{"formula": "B8C4SeS3", "sg": "C2", "xc": "HSE", "calculated energy gap [eV]": 2.02}
{"formula": "HfSnTe4", "sg": "P3m1, no. 156", "case": "substitutional bismuth on the tellurium site (BiTe) (site 3 of 4), 1/16 substitution", "xc": "rVV10", "remark": "doubtful: it includes the strain energy of another functional's geometry", "energy of substitution [eV]": 1.55}
{"formula": "Zr4CO", "sg": "Pnc2, no. 30", "xc": "HISS", "DOS within ~0.4 eV of E_F [states/eV per atom]": 0.484}
{"formula": "beryllia(0001) surface", "sg": "P6_3/m, no. 176", "case": "4.1 Å thick film", "xc": "TASK", "VBM depth below vacuum [eV]": 7.45}
{"formula": "Pd3V2S8", "sg": "P-3m1, no. 164", "case": "atomically thin sheet, 1L", "xc": "r2SCAN+D3(BJ)-ATM", "VBM depth below vacuum [eV]": 7.15}
{"formula": "MgZr5In6", "sg": "P-1, no. 2", "case": "neutral indium self-interstitial (In_{i}), cell size N_atoms = 24", "xc": "SCAN+rVV10", "DOS within ~0.4 eV of E_F [states/eV per atom]": 0.504}
{"formula": "Ti4InSnC2(11-20) surface", "sg": "P-6m2, no. 187", "case": "6.2 Å thick film", "xc": "LDA", "DOS within ~0.2 eV of E_F [states/eV per atom]": 0.841}
{"formula": "La2PtPd(11-20) surface", "sg": "R-3m, no. 166", "case": "4.2 Å thick film", "xc": "HSE", "remark": "doubtful: it includes the strain energy of another functional's geometry", "surface energy γ [J/m^2]": 0.90}
{"formula": "Sc5CN4(100) surface", "sg": "I4/m, no. 87", "case": "10.7 Å thick film", "xc": "HISS", "E_vac − E_F [eV]": 4.13}
{"formula": "YGe3", "sg": "Cmcm", "case": "(100) surface, 4.0 Å film", "xc": "r²SCAN", "remark": "doubtful", "E_vac − E_F [eV]": 4.17}
{"formula": "ordered CuIn0.5Ga0.5Se2", "sg": "I-4, no. 82", "xc": "LDA+U", "calculated energy gap [eV]": 1.36}
{"formula": "scheelite-type barium tungsten oxide", "sg": "I4_1/a, no. 88", "case": "substitutional rhenium on the tungsten site (ReW), 1/4 substitution", "xc": "HSE", "remark": "doubtful: it includes the strain energy of another functional's geometry", "energy of substitution [eV]": 3.47}
{"formula": "Ga5AlAs2Sb4", "sg": "Cm", "xc": "r²SCAN", "a [angstrom]": 15.71, "unit-cell parameter b [angstrom]": 4.220, "unit-cell edge length c [angstrom]": 10.09}
{"formula": "CuMnGaS3", "sg": "P1, no. 1", "case": "neutral copper on the sulfur site (CuS) (next to 2 Cu, 1 Ga and 1 Mn), 36-atom cell, μ_i = μ_i(pure element)", "xc": "SOGGA", "remark": "doubtful: it includes the strain energy of another functional's geometry", "formation enthalpy [eV]": 3.61}
{"formula": "Ag2Fe2Rh8AlGa3", "sg": "I4/mmm", "xc": "PET-OMat-S (machine-learned potential)", "enthalpy of formation [eV/atom]": -0.35}
{"formula": "LaSeO3F", "sg": "P21/m", "case": "(001) surface, 6.7 Å film", "xc": "HSE", "surface energy γ [J/m^2]": 0.40}